First-principles data

Formula; Symmetry; Case; Method; Remark; Base-10 logarithm of the number of vacancies per host atom needed to bind half of the fluorine atoms at 100 °C; Base-10 logarithm of the number of vacancies per host atom needed to bind half of the fluorine atoms at 400 °C; Base-10 logarithm of the number of vacancies per host atom needed to bind half of the fluorine atoms at 800 °C
Os; No. 194; F–vacancy complex; r2SCAN+rVV10 on rescaled r2SCAN geometries; not checked against measurements; -74.4; -41.5; -26.3
VC; No. 225; F at a vacancy trap on the C sublattice; r2SCAN+rVV10 on rescaled r2SCAN geometries; "not checked against measurements; run without spin, though r2SCAN would give the crystal moments"; -37.7; -20.7; -12.8